Crystal & System & Theory & Result \\
\hline
the second intermediate in the aqueous cleavage of the Hf-O bond of Hf(OH)3-OHf(OH)3 (a cluster model of HfO2) by HF & no further explicit waters, etchant at 1 mol/L, a path on which the metal first binds the new group; at this point: with the bond whole and a new group other than water on the metal & B3LYP-D4/C-PCM & Hf-O distance (bond to the leaving group) 2.237 Å; Hf-F distance (new bond) 1.998 Å; angle between the new bond and the bond to the leaving group 179 degrees \\
the fourth transition state in the aqueous cleavage of the Hf-O bond of Hf(OH)3-OZr(OH)3 (a cluster model of doped or mixed HfO2) by H2O2 (keeping its O-O bond) & 3 further explicit waters, etchant at 1 mol/L, a path on which the metal first binds the new group; at this point: Hf-O breaks and H transfer & B3LYP-D4/C-PCM & Hf-O distance (bond to the leaving group) 2.920 Å; magnitude of the imaginary frequency 93 cm-1 \\
TS3, Hf-O scission of Hf(OH)3-OHf(OH)3 (HfO2 cluster) by HF2⁻ + NH4⁺, aqueous & 3 further explicit waters, etchant at 1 mol/L, its parts already together, a path on which the metal first binds the new group; at this point: Hf-O breaks & B3LYP-D4/C-PCM & Hf-O distance (bond to the leaving group) 2.952 Å; magnitude of the imaginary frequency 83 cm-1 \\
the gas-phase reaction Hf(CH3O)(MeCp)2(CH3) + Si(O)(OSiH3)2 → Hf(OSi(OCH3)(OSiH3)2)(MeCp)2(CH3) & second reactant: a molecular model of a silanone, which is an Si=O; surface modeled: silica & ωB97X-D3(BJ) & Hf-O distance (reacting bond in the first reactant) 1.95 Å; Hf-O Mayer bond order (reacting bond in the first reactant) 1.03; Hirshfeld charge on the Hf in the first reactant 0.56 e \\
second intermediate in the aqueous cleavage of the Hf-O bond of Hf(OSiH3)2(OH)-OSiH3 (a cluster model of a silicate of Hf) by HCl & 3 further explicit waters, etchant at 1 mol/L, its parts already together, a path on which the metal first binds the new group; at this point: with the bond whole and a new group other than water on the metal & B3LYP-D4/C-PCM & Hf-O distance (bond to the leaving group) 2.297 Å; Hf-Cl distance (new bond) 2.559 Å; angle between the new bond and the bond to the leaving group 81 degrees \\
the transition state in the aqueous cleavage of the Hf-O bond of HfF3-OHf(OH)3 (a cluster model of HfO2) by acid hydrolysis with H3O⁺ & 3 further explicit waters, etchant at 1 mol/L, hydrolysis; at this point: Hf-O breaks & B3LYP-D4/C-PCM & Hf-O distance (bond to the leaving group) 3.056 Å; magnitude of the imaginary frequency 111 cm-1 \\
the first intermediate in the aqueous cleavage of the Hf-O bond of Hf(OH)3-OHf(OH)3 (a cluster model of HfO2) by HF2⁻ & 3 further explicit waters, etchant at 1 mol/L, a path on which the metal first binds the new group; at this point: with the bond whole and a new group other than water on the metal & B3LYP-D4/C-PCM & Hf-O distance (bond to the leaving group) 2.195 Å \\
the gas-phase reaction Hf(MeCp)2(CH3)2 + Si(OH)(CH3)(OSiH3)2 → Hf(OSi(CH3)(OSiH3)2)(MeCp)(CH3)2 + MeCpH & second reactant: a molecular model of a silanol beside a methyl; surface modeled: a low-k organosilicate; MeCpH: 1-methylcyclopentadiene & ωB97X-D3(BJ) & Hf-O distance (new bond in the first product) 1.96 Å; Hf-O Mayer bond order (new bond in the first product) 0.92; Hirshfeld charge on the Hf in the first product 0.68 e; H-C distance (new bond in the second product) 1.11 Å; H-C Mayer bond order (new bond in the second product) 0.92 \\